DFT results

r2SCAN gives IrMgH4 (P4/mmm) a calculated density of 6.84 g cm⁻³, a crystal binding energy relative to isolated atoms of 2.96 eV/atom and a Fermi-level density of states of 0.192 per eV per atom.

r²SCAN+rVV10 predicts that AgCaCl3 (R-3c) has a calculated density of 3.29 g cm⁻³, a decomposition energy (negative if stable) of 40 meV per atom and a crystal binding energy relative to isolated atoms of 3.78 eV/atom.

r2SCAN predicts that Ag2O (P42/mnm) has a calculated density of 8.13 g cm⁻³, a decomposition energy (negative if stable) of 96 meV per atom and a Fermi-level density of states of 0.02 per eV per atom. As measured, Ag2O (cubic, Pn-3m) has a density of 7.14 g/cm³ (289.65 K).

r2SCAN gives ReAgO4 (Cmcm) a calculated density of 5.87 g cm⁻³ and a crystal binding energy relative to isolated atoms of 5.02 eV/atom. When ReAgO4 (I41/a) is measured, the density is 7.05 g/cm³ (298 K).